Computed values

With PET-OMat-S (machine-learned potential), we obtain for ordered Al₀.₅Ga₀.₅N (R-3m) a volume of 9.1 Å³ per atom.